orthorhombic Cu3ZnGa (Cmcm, No. 63)
functional: r²SCAN
mean Bader basin volume (Cu): 12.5 Å³
mean Bader basin volume (Zn): 12.8 Å³
mean Bader basin volume (Ga): 14.2 Å³

hexagonal BaPt4Ga6 (P-6m2, No. 187)
functional: r²SCAN
mean Bader basin volume (Ba): 23.1 Å³
mean Bader basin volume (Pt): 22.4 Å³
mean Bader basin volume (Ga): 13.9 Å³

monoclinic C14H12Br2CoO6 (C2/c, No. 15)
functional: r2SCAN+rVV10
mean Bader basin volume (Co): 9.0 Å³
mean Bader basin volume (H): 5.0 Å³
mean Bader basin volume (C): 9.9 Å³
mean Bader basin volume (O): 14.7 Å³
mean Bader basin volume (Br): 37.2 Å³

tetragonal YHfRu2 (P4/mmm, No. 123)
functional: r²SCAN
mean Bader basin volume (Y): 14.1 Å³
mean Bader basin volume (Hf): 13.1 Å³
mean Bader basin volume (Ru): 22.6 Å³